## amorphous HfO₂ with 6.7 × 10¹⁴ F atoms/cm², Mo(CO)6 adsorbed, slab cell with a surface area of 1.19 nm²
transition-state theory on ωB97M-V//r²SCAN+rVV10 results
remark: not checked against measurements; includes a rearrangement of the surface; one patch of a glass that a learned potential made; the slab has a lower form
kB T² d ln k_des/dT for molecular desorption at 250 °C: 0.84 eV
log10 of the rate coefficient for molecular desorption in s⁻¹ at 150 °C: 7.5
log10 of the rate coefficient for molecular desorption in s⁻¹ at 250 °C: 9.5
log10 of the rate coefficient for molecular desorption in s⁻¹ at 350 °C: 10.8
log10 of the rate coefficient for molecular desorption in s⁻¹ at 450 °C: 11.7